DFT results

Within BEEF-vdW on rev-vdW-DF2 geometries, an ordered monolayer of the thiol C18H38S (R-SH → RS* + ½ H2, R = octadecyl) on Cu(100) (clean surface) (5.26 molecules/nm², 2 per cell) (remark: not checked against measurements) is found to have a WF of the uncoated surface of 4.74 eV.